Simulation summary

| Crystal | System | Theory | Remark | Result |
|---|---|---|---|---|
| F grain-boundary diffusion in fcc Al along the Σ5 (210)[001] symmetric tilt boundary | - | r2SCAN | this method missed its lab check | activation energy including any defect formation (along [001]) 0.44 eV; activation energy including any defect formation (along [1-20]) 0.59 eV; activation energy in the easiest direction minus the bulk's -0.42 eV; activation energy in the easiest direction minus the bulk's, plus the segregation energy -1.20 eV |
| P diffusion in the Σ9 symmetric tilt grain boundary of fcc Cu with (221) boundary plane and [1-10] tilt axis | - | RPBE | the same calculation in r2SCAN missed its lab check | activation energy including any defect formation (along [1-10]) 0.69 eV; activation energy including any defect formation (along [11-4]) 1.20 eV; activation energy in the easiest direction minus the bulk's -0.60 eV; activation energy in the easiest direction minus the bulk's, plus the segregation energy -1.11 eV |
| Mo self-diffusion along the Σ11 (113)[1-10] symmetric tilt grain boundary in bcc Mo | - | PBEsol | the same calculation in r2SCAN missed its lab check | activation energy including any defect formation (along [1-10]) 2.06 eV; activation energy including any defect formation (along [33-2]) 2.27 eV; activation energy in the easiest direction minus the bulk's -2.16 eV |
| Cu self-diffusion along the coincidence interface of Cu(111) with Mo(110) | matched at 10:8 surface cells, rotated by 5.3°, Mo strained by 0.3% and -1.7% | PBEsol | the same calculation in r2SCAN missed its lab check; an idealized interface | activation energy including any defect formation (along [-101]) 1.65 eV; activation energy including any defect formation (along [1-21]) 1.85 eV; activation energy in the easiest direction minus the bulk's -0.42 eV |
| Ru self-diffusion along the Σ7 (0001) twist grain boundary in hcp Ru | - | r2SCAN | this method missed its lab check | activation energy including any defect formation (along [3-1-20]) 3.46 eV; activation energy including any defect formation (along [-15-40]) 3.46 eV; activation energy in the easiest direction minus the bulk's -1.81 eV |
| Rh self-diffusion along the Σ5 (001) twist grain boundary in fcc Rh | - | RPBE | the same calculation in r2SCAN missed its lab check | activation energy including any defect formation (along [310]) 1.51 eV; activation energy including any defect formation (along [-130]) 1.52 eV |
| Te diffusion in the Σ9 symmetric tilt grain boundary of fcc Ag with (221) boundary plane and [1-10] tilt axis | - | RPBE | the same calculation in r2SCAN missed its lab check | activation energy including any defect formation (along [1-10]) 0.47 eV; activation energy including any defect formation (along [11-4]) 0.54 eV |
| O diffusion along the coincidence interface of Cu(111) with N-terminated TiN(111) | matched at 4:3 surface cells, rotated by 30°, TiN strained by -2.4% and -2.4% | r2SCAN | this method missed its lab check; an idealized interface | activation energy including any defect formation (along [-101]) 0.89 eV; activation energy including any defect formation (along [1-21]) 0.89 eV; activation energy in the easiest direction minus the bulk's 0.30 eV; activation energy in the easiest direction minus the bulk's, plus the segregation energy -0.10 eV |
| C diffusion along the Σ3 (112)[1-10] symmetric tilt grain boundary in bcc W | - | PBEsol | the same calculation in r2SCAN missed its lab check | activation energy including any defect formation (along [1-10]) 2.48 eV; activation energy including any defect formation (along [11-1]) 2.71 eV; activation energy in the easiest direction minus the bulk's 0.92 eV; activation energy in the easiest direction minus the bulk's, plus the segregation energy -0.75 eV |
| O diffusion along the coincidence interface of Cu(111) with bcc Ta(110) | matched at 14:10 surface cells, rotated by 10.2°, Ta strained by 3.1% and -2.7% | PBEsol | the same calculation in r2SCAN missed its lab check; an idealized interface | activation energy including any defect formation (along [-101]) 1.75 eV; activation energy including any defect formation (along [1-21]) 1.75 eV; activation energy in the easiest direction minus the bulk's 1.18 eV; activation energy in the easiest direction minus the bulk's, plus the segregation energy -3.12 eV |
| Cu diffusing along the Σ7 (321) grain boundary with symmetric tilt about [-111] in face-centred cubic Au | - | PBEsol | the same calculation in r2SCAN missed its lab check | activation energy including any defect formation (along [-111]) 0.90 eV; activation energy including any defect formation (along [1-45]) 0.97 eV |
| C diffusion along the coincidence interface of Rh(111) with β-Si3N4(0001) | matched at 25:3 surface cells, rotated by 30°, Si3N4 strained by 2% and 2% | RPBE | the same calculation in r2SCAN missed its lab check; an idealized interface | activation energy including any defect formation (along [-101]) 1.55 eV; activation energy including any defect formation (along [1-21]) 1.55 eV; activation energy in the easiest direction minus the bulk's 0.01 eV; activation energy in the easiest direction minus the bulk's, plus the segregation energy -0.86 eV |
| Ir self-diffusion along the coincidence interface of Ir(111) with TiN(001) | matched at 16:11 surface cells, rotated by 4.3°, TiN strained by 3.6% and 0.3% | PBEsol | the same calculation in r2SCAN missed its lab check; an idealized interface | activation energy including any defect formation (along [-101]) 2.77 eV; activation energy including any defect formation (along [1-21]) 2.77 eV; activation energy in the easiest direction minus the bulk's -1.93 eV |